Task: estimate the DFT (PBEsol) result for ZrSiO4 in No. 12.
Answer: volumetric mass density 4.190 g/cm³, nearest-neighbor distance averaged over all atoms 1.753 angstrom, cell length a 12.23 angstrom, lattice parameter b 3.726 angstrom, c-axis length 6.928 angstrom and angle β between the conventional lattice vectors a and c 113.0 degrees
In experiments on ZrSiO4 (zircon, I41/amd), the density is 4.7 g/cm³ (298 K).

Q: What does optB88-vdW give for HfSnO4 in Cmmm (+1.2% uniaxial strain along [100])?
A: The E_strained − E_unstrained is 1.756 meV per atom and the uniaxial stress (tension positive) is 3.682 GPa.

Task: estimate the DFT (PBEsol) result for Ga4P2SbAs in No. 8 (+2.4% (001) biaxial strain, out-of-plane dimension fixed).
Answer: E_strained − E_unstrained 12.04 meV per atom and average in-plane normal stress (+ tensile, − compressive) 3.513 GPa

Task: estimate the DFT (PBE) result for HfNb3C4 in No. 215.
Answer: electronic DOS in a window of about ±0.2 eV centered on the Fermi energy 0.413 states/eV per atom

Q: What does MS2 give for Co3Ni2Si10 in No. 71?
A: The electronic DOS in a window of about ±0.4 eV centered on the Fermi energy is 0.198 states/eV per atom.

Q: What does DFT (PBEsol) give for SnSi5Ge5C in Pm (+1% uniaxial strain along [100])?
A: The cell length a is 6.724 angstrom, the lattice parameter b is 3.808 angstrom, the c-axis length is 9.509 angstrom, the volumetric mass density is 4.325 g/cm³, the nearest-neighbor distance averaged over all atoms is 2.261 angstrom and the shortest bond length from Sn to its first coordination sphere is 2.222 angstrom.

Q: What does DFT (PBEsol) give for Ge3C5 in No. 215?
A: The bulk modulus B is 225 GPa.

Task: estimate the PBE+U result for NaCoNbO4 in No. 95.
Answer: cell length a 6.378 angstrom and c-axis length 8.639 angstrom

Q: What does DFT (r2SCAN) give for K3FeF6 in No. 225?
A: The highest spin magnetic moment among all atomic sites is 4.290 μB.

Q: What does DFT (PBE) give for TaNbO5 in No. 6 (under biaxial strain of +2.4% in the (010) plane)?
A: The maximum first-shell bond length around tantalum is 2.207 angstrom and the out-of-plane strain ε_⊥ for the (010) orientation is -0.943 %.

Q: What does DFT (PBEsol) give for Ni2TeO in No. 123 (remark: not the ground state)?
A: The volumetric mass density is 7.589 g/cm³, the nearest-neighbor distance averaged over all atoms is 2.397 angstrom, the cell length a is 3.451 angstrom, the c-axis length is 4.795 angstrom and the average distance from the Te site to its 6 nearest neighbors is 2.426 angstrom.

Task: estimate the DFT (PBEsol) result for ordered Ge0.4375Si0.5625 in No. 6 (under biaxial strain of -2.4% in the (010) plane) (remark: doubtful).
Answer: E_strained − E_unstrained 14.40 meV per atom

Task: estimate the HSE06@PBE result for InGa3Te4 in P3m1.
Answer: calculated E_g (direct) 0.800 eV

Task: estimate the rev-vdW-DF2 result for PtPdTe2S2 in No. 6 (under biaxial strain of -0.8% in the (001) plane).
Answer: calculated E_g 0.00 eV

Q: What does DFT (PBE) give for K2Ge2PSb in No. 156?
A: The mean atomic volume is 29.5 Å³/atom.

Task: estimate the DFT (PBE) result for Sc2HfSiO7 in No. 8.
Answer: volumetric mass density 4.617 g/cm³, nearest-neighbor distance averaged over all atoms 1.835 angstrom, cell length a 6.573 angstrom, lattice parameter b 8.766 angstrom, c-axis length 5.217 angstrom and angle β between the conventional lattice vectors a and c 102.2 degrees

Task: estimate the HSE06@PBE result for ZrSn3S8 in No. 166 (under biaxial strain of +1.5% in the (0001) plane).
Answer: calculated E_g 1.48 eV

Q: What does DFT (r2SCAN) give for AgInSTe in No. 5 (C2-ordered) (remark: doubtful: it includes the strain energy of another functional's geometry)?
A: The total energy with respect to the I212121-ordered phase is 3.620 meV per atom.

Q: What does DFT (r2SCAN) give for FeB4 in Pnnm (at 5 GPa)?
A: The electronic DOS in a window of about ±0.2 eV centered on the Fermi energy is 0.301 states/eV per atom.

Task: estimate the DFT (PBE) result for GeSiN2O in No. 8 (+3% uniaxial deformation along [010]).
Answer: calculated E_g 3.20 eV

Q: What does DFT (PBE) give for MnFeNi6 in No. 123 (+2.4% (110) biaxial strain, out-of-plane dimension fixed)?
A: The calculated E_g is 0.00 eV.

Q: What does MACE-MPA-0 (machine-learned potential) give for Ga5AlN3Sb3 in No. 6 (under biaxial strain of +2% in the (010) plane)?
A: The E_strained − E_unstrained is 2.634 meV per atom and the average in-plane normal stress (+ tensile, − compressive) is 0.900 GPa.

Q: What does PBE+D3 give for B4P3N in No. 215?
A: The bulk modulus B is 191 GPa.

Q: What does PBE+D3 give for CuIn4AuSn4 in C2 (+0.75% biaxial strain in the (001) plane) (remark: doubtful: the k-mesh, or the interpolation on it, may be too coarse)?
A: The electronic DOS in a window of about ±0.2 eV centered on the Fermi energy is 0.377 states/eV per atom.

Task: estimate the PBE+D3(BJ) result for HfSnSe4 in No. 12 (under biaxial strain of +2.4% in the (100) plane).
Answer: maximum first-shell bond length around tin 2.824 angstrom and out-of-plane strain ε_⊥ for the (100) orientation -1.814 %

Task: estimate the DFT (PBE) result for Pt2Cu3Al5 in No. 123.
Answer: bulk modulus B 141 GPa

Q: What does DFT (PBEsol) give for GeSi2 in No. 164 (under biaxial strain of -1% in the (0001) plane)?
A: The mean atomic volume is 20.5 Å³/atom.

Q: What does revPBE give for TaSiC2 in No. 186?
A: The electronic DOS in a window of about ±0.2 eV centered on the Fermi energy is 0.344 states/eV per atom.

Task: estimate the LDA (VWN) result for ZnSiN2 in No. 187.
Answer: electronic DOS in a window of about ±0.2 eV centered on the Fermi energy 0.270 states/eV per atom and Fermi velocity averaged over the Fermi surface 5.080 10⁵ m/s

Task: estimate the HSEsol result for Cs4HFBr2 in No. 65 (under biaxial strain of -3.6% in the (010) plane).
Answer: calculated E_g (direct) 4.469 eV

Task: estimate the LAK result for Ti2Ru4RhAl3 in No. 99 (remark: doubtful: the k-mesh, or the interpolation on it, may be too coarse).
Answer: electronic DOS in a window of about ±0.2 eV centered on the Fermi energy 0.432 states/eV per atom

Q: What does DFT (PBE) give for Sr2HfFeO6 in No. 225 (magnetic ordering: ferromagnetic)?
A: The total magnetic moment per atom is 0.20 μ_B/atom.